FrRb2Ga9 [I-4m2] was studied in r2SCAN meta-GGA, where its E_form equals -0.20 eV per atom.
Within r2SCAN+rVV10, C12H8Br2O2S [C2/c] is found to have an E_form of -0.09 eV per atom.
YbPt4Hg [F-43m] was studied in r2SCAN meta-GGA, where its E_form equals -0.71 eV per atom.
Rb2NaScAt6 [Fm-3m] was studied in r2SCAN+rVV10, where its E_form equals -1.28 eV per atom.
Within r2SCAN+rVV10, C4H6N2O [Fdd2] is found to have an E_form of -0.22 eV per atom.
Within r2SCAN meta-GGA, V2Ru3Ge [Cmmm] is found to have an E_form of -0.36 eV per atom.
Ho2Ni2Sn [P4/mbm] was studied in r2SCAN meta-GGA, where its E_form equals -0.61 eV per atom.
C17H12BrF5N2 [P1] was studied in r2SCAN+rVV10, where its E_form equals -0.29 eV per atom.
Within r2SCAN+rVV10, Tl2In2SnCl6 [C2/m] is found to have an E_form of -1.08 eV per atom.
ScIrGaAl4 [P4/mmm] was studied in r2SCAN meta-GGA, where its E_form equals -0.70 eV per atom.
Zr3Cu3Zn8 [Immm] was studied in r2SCAN meta-GGA, where its E_form equals -0.24 eV per atom.
Within r2SCAN meta-GGA, Y4ScMg3 [P4/mmm] is found to have an E_form of -0.06 eV per atom.
V3RuRh4 [Amm2] was studied in r2SCAN meta-GGA, where its E_form equals -0.37 eV per atom.
Within r2SCAN+U, langasite Ba3Co3(TeO6)(PO4)2 is found to have an E_form of -2.40 eV per atom.
Mn4Te3Se [P-6m2] was studied in r2SCAN meta-GGA, where its E_form equals -0.63 eV per atom.
Within r2SCAN+rVV10, Y4As2TeSe [P2/m] is found to have an E_form of -1.87 eV per atom.
Within r2SCAN+rVV10, C5H8N4O6 [P-1] is found to have an E_form of -0.48 eV per atom.
Rb2SeI2Cl4 [I4/m] was studied in r2SCAN+rVV10, where its E_form equals -1.18 eV per atom.
Pm2TbHoN4 [P2/m] was studied in r2SCAN meta-GGA, where its E_form equals -1.81 eV per atom.
Within r2SCAN meta-GGA, Na2SiN2 [Pbcn] is found to have an E_form of -0.78 eV per atom.
Ca5Mg2Al [Pbam] was studied in r2SCAN meta-GGA, where its E_form equals -0.08 eV per atom.
C13H12N4O2 [P-1] was studied in r2SCAN+rVV10, where its E_form equals -0.13 eV per atom.
SrIrO4 [Cmc21] was studied in r2SCAN meta-GGA, where its E_form equals -1.57 eV per atom.
TiTaMo [Cmcm] was studied in r2SCAN meta-GGA, where its E_form equals -0.10 eV per atom.
SnSb7 [Pm] was studied in r2SCAN+rVV10, where its E_form equals 0.00 eV per atom.
RbPrHgSe3 [Cmcm] was studied in r2SCAN+rVV10, where its E_form equals -1.43 eV per atom.
C28H34N8O4Se2 [P-1] was studied in r2SCAN+rVV10, where its E_form equals -0.17 eV per atom.
Pd3Ag2Sn [Cmmm] was studied in r2SCAN meta-GGA, where its E_form equals -0.29 eV per atom.
RbAgScCl5 [C2/c] was studied in r2SCAN+rVV10, where its E_form equals -2.00 eV per atom.
TaNiZn [Pmma] was studied in r2SCAN meta-GGA, where its E_form equals -0.17 eV per atom.
Within r2SCAN+rVV10, CsYSeS [P63mc] is found to have an E_form of -2.11 eV per atom.
Within r2SCAN meta-GGA, Sc2ZrCuO [P4/mmm] is found to have an E_form of -1.29 eV per atom.